First-principles data

Within HSE06, triclinic Cd₄Hg₄S₇Te [P1, #1] is found to have a ΔE_mix vs. I4̄2d CdHgS₂ and I4̄2d CdHgTe₂ of 15.49 meV atom⁻¹.